Computed values

monoclinic hafnium dioxide [No. 14], pair made of a carbon-on-oxygen substitution and a silicon-on-hafnium substitution (C_O–Si_Hf), charge +1, spin 1/2, on the O site with 4 Hf at a mean 2.20 Å, about C1 symmetry, nucleus: Hf with 7 O at 2.01 to 2.37 Å, 3.37 Å from the atom with the most spin | DD-PBE0 on HSE06 geometries (remark: this charge is never the stable one) | Voronoi spin population of the atom: 0.006 electrons
isolated system of one neutral aluminum atom and one neutral technetium atom, state: lowest found, energy reference: free atoms | scalar-relativistic Hartree-Fock (remark: not checked against measurements) | interatomic potential energy U(r) at r = 1.1 Å: 67.54 eV | interatomic potential energy U(r) at r = 1.2 Å: 44.36 eV | interatomic potential energy U(r) at r = 1.3 Å: 29.36 eV | interatomic potential energy U(r) at r = 1.4 Å: 19.28 eV | interatomic potential energy U(r) at r = 1.5 Å: 12.79 eV | interatomic potential energy U(r) at r = 1.6 Å: 8.539 eV